Compound & Space group & Functional & Result \\
\hline
Y2Ni5Ga4 & Fmmm & DFT-r2SCAN & 4p-projected electron count per Ga site in the occupied bands 2.5; band center ε_4p − EF of occupied Ga states -3.34 eV \\
Sr2SmCu2TaO8 & P4/mmm, no. 123 & r2SCAN+U & 5d-projected electron count per Sm site in the occupied bands 1.3; DOS-weighted average of E − E_VBM over occupied Sm 5d states -3.08 eV; 3d-projected electron count per Cu site in the occupied bands 9.2; DOS-weighted average of E − E_VBM over occupied Cu 3d states -3.53 eV; 5d-projected electron count per Ta site in the occupied bands 2.4; DOS-weighted average of E − E_VBM over occupied Ta 5d states -4.61 eV \\
RuBr2Cl2 & Cmmm, no. 65 & r2SCAN+rVV10 & 4d-projected electron count per Ru site in the occupied bands 6.5; DOS-weighted average of E − E_VBM over occupied Ru 4d states -2.89 eV; 4p-projected electron count per Br site in the occupied bands 5.1; DOS-weighted average of E − E_VBM over occupied Br 4p states -2.70 eV; 3p-projected electron count per Cl site in the occupied bands 5.3; DOS-weighted average of E − E_VBM over occupied Cl 3p states -2.36 eV \\
Cu-Au-Zn compound CuAuZn4 & C2/m, no. 12 & DFT-r2SCAN & 3d-projected electron count per Cu site in the occupied bands 9.8; band center ε_3d − EF of occupied Cu states -3.14 eV; 5d-projected electron count per Au site in the occupied bands 9.8; band center ε_5d − EF of occupied Au states -5.12 eV; 3d-projected electron count per Zn site in the occupied bands 10; band center ε_3d − EF of occupied Zn states -7.58 eV \\
Ca3La2Ag4 & P-3m1 & DFT-r2SCAN & 5d-projected electron count per La site in the occupied bands 2.7; band center ε_5d − EF of occupied La states -1.35 eV; 4f-projected electron count per La site in the occupied bands 0.1; band center ε_4f − EF of occupied La states -1.72 eV; 4d-projected electron count per Ag site in the occupied bands 9.8; band center ε_4d − EF of occupied Ag states -4.96 eV \\
Al3BC3 & P63/mmc, no. 194 & DFT-r2SCAN & 3p-projected electron count per Al site in the occupied bands 1.4; 2p-projected electron count per B site in the occupied bands 2.1; 2p-projected electron count per C site in the occupied bands 3.9; DOS-weighted average of E − E_VBM over occupied C 2p states -3.19 eV \\
TaSiAs & P4/nmm & DFT-r2SCAN & 5d-projected electron count per Ta site in the occupied bands 4.2; band center ε_5d − EF of occupied Ta states -3.31 eV; 3p-projected electron count per Si site in the occupied bands 2.8; band center ε_3p − EF of occupied Si states -4.81 eV; 4s-projected electron count per As site in the occupied bands 1.6; band center ε_4s − EF of occupied As states -11.63 eV \\
rubidium indium bromide (Rb3InBr4) & I4/mmm, no. 139 & r2SCAN+rVV10 & 4p-projected electron count per Rb site in the occupied bands 6.0; DOS-weighted average of E − E_VBM over occupied Rb 4p states -10.44 eV; 5s-projected electron count per In site in the occupied bands 1.9; DOS-weighted average of E − E_VBM over occupied In 5s states -2.79 eV; 5p-projected electron count per In site in the occupied bands 0.8; 4p-projected electron count per Br site in the occupied bands 5.7 \\
Rh-Zn-Al compound Rh5Zn2Al & I4/mmm, no. 139 & DFT-r2SCAN & 4d-projected electron count per Rh site in the occupied bands 8.4; band center ε_4d − EF of occupied Rh states -2.44 eV; 3d-projected electron count per Zn site in the occupied bands 10; band center ε_3d − EF of occupied Zn states -6.97 eV; 3p-projected electron count per Al site in the occupied bands 2.1; band center ε_3p − EF of occupied Al states -3.79 eV \\
C9H8ClNO3 & P-1, no. 2 & r2SCAN+rVV10 & 2p-projected electron count per C site in the occupied bands 2.7; DOS-weighted average of E − E_VBM over occupied C 2p states -4.95 eV; 1s-projected electron count per H site in the occupied bands 0.6; DOS-weighted average of E − E_VBM over occupied H 1s states -5.87 eV; 2p-projected electron count per O site in the occupied bands 4.5; DOS-weighted average of E − E_VBM over occupied O 2p states -4.85 eV \\
Ag3RuBr2F6 & C2/m & DFT-r2SCAN & 4d-projected electron count per Ag site in the occupied bands 9.9; DOS-weighted average of E − E_VBM over occupied Ag 4d states -2.13 eV; 4d-projected electron count per Ru site in the occupied bands 5.3; DOS-weighted average of E − E_VBM over occupied Ru 4d states -5.52 eV; 4p-projected electron count per Br site in the occupied bands 5.5; DOS-weighted average of E − E_VBM over occupied Br 4p states -2.60 eV \\
strontium lanthanum rhodium antimonide (Sr2LaRh4Sb3) & P-4m2, no. 115 & DFT-r2SCAN & 5d-projected electron count per La site in the occupied bands 2.4; band center ε_5d − EF of occupied La states -2.75 eV; 4f-projected electron count per La site in the occupied bands 0.3; band center ε_4f − EF of occupied La states -2.03 eV; 4d-projected electron count per Rh site in the occupied bands 8.6; band center ε_4d − EF of occupied Rh states -2.42 eV \\
Ba2AgAlS4 & P21/c & r2SCAN+rVV10 & 4d-projected electron count per Ag site in the occupied bands 9.9; DOS-weighted average of E − E_VBM over occupied Ag 4d states -3.04 eV; 5p-projected electron count per Ba site in the occupied bands 6.0; DOS-weighted average of E − E_VBM over occupied Ba 5p states -12.05 eV; 3p-projected electron count per Al site in the occupied bands 1.7; 3p-projected electron count per S site in the occupied bands 5.2 \\
Ag2Au4Sn & Cmmm & DFT-r2SCAN & 5p-projected electron count per Sn site in the occupied bands 2.8; band center ε_5p − EF of occupied Sn states -3.91 eV \\
(NH4)2NaFeF6 & Fm-3m & r2SCAN+U & 3d-projected electron count per Fe site in the occupied bands 5.5; DOS-weighted average of E − E_VBM over occupied Fe 3d states -4.93 eV; 2p-projected electron count per N site in the occupied bands 4.2; DOS-weighted average of E − E_VBM over occupied N 2p states -6.60 eV; 1s-projected electron count per H site in the occupied bands 0.4; DOS-weighted average of E − E_VBM over occupied H 1s states -6.62 eV \\
barium magnesium silicide (Ba5Mg19Si12) & P-62m, no. 189 & DFT-r2SCAN & 5p-projected electron count per Ba site in the occupied bands 6.0; band center ε_5p − EF of occupied Ba states -13.80 eV; 3p-projected electron count per Si site in the occupied bands 4.5; band center ε_3p − EF of occupied Si states -2.13 eV \\